Simulation summary

Zn substituting for Ga in GaAlAs2 [P-3m1] (1 in 9) was studied in MACE-MPA-0 (machine-learned potential), where its substitution energy equals 0.2 eV. Mn substituting for Mg in MgLa2N2 [I4/mmm] (1 in 5) was studied in DFT (PBEsol), where its substitution energy equals 0.3 eV. Pb-site Bi (7-fold site) in Pb3Zr2TiO9 [Cm] (on 1 of 9 sublattice sites) was studied in hybrid DFT (HSE06) (remark: doubtful: it includes the strain energy of another functional's geometry), where its substitution energy equals 1.8 eV. Ba-site Sr in BaAu2O2 [Fddd] (on 1 of 6 sublattice sites) was studied in AM05 (remark: doubtful: it includes the strain energy of another functional's geometry), where its substitution energy equals 0.2 eV. Within r2SCAN+rVV10, Sn-site Na in SnSb2Te4 [R-3m] (on 1 of 4 sublattice sites) is found to have a substitution energy of -1.2 eV. Within DFT (r2SCAN), Al-site Ni in AuAl [I4/mcm] (on 1 of 16 sublattice sites) is found to have a substitution energy of 1.4 eV. Within BEEF-vdW, Y-site La in YRu2CP [C2/c] (on 1 of 6 sublattice sites) (remark: doubtful: it includes the strain energy of another functional's geometry) is found to have a substitution energy of 0.3 eV. In substituting for Bi (site 1 of 2) in La8SnBi4Te3 [R-3m] (1 in 8) was studied in PET-OMat-S (machine-learned potential), where its substitution energy equals 1.4 eV. Cu-site Ge in roquesite (CuInS2) (on 1 of 8 sublattice sites) was studied in hybrid DFT (HSE06) (remark: doubtful: it includes the strain energy of another functional's geometry), where its substitution energy equals 3.1 eV. P substituting for N (6-fold site) in Mg3MnN3 [Cmcm] (1 in 12) was studied in hybrid DFT (HSE06), where its substitution energy equals 2.3 eV. Within PET-OMat-S (machine-learned potential), Ir-site Rh in CrIrGa2 [Fm-3m] (on 1 of 8 sublattice sites) is found to have a substitution energy of -0.3 eV. Within DFT (r2SCAN), Cd substituting for Zn in Hf4ZnGaN2 [P-6m2] (1 in 4) is found to have a substitution energy of 0.3 eV.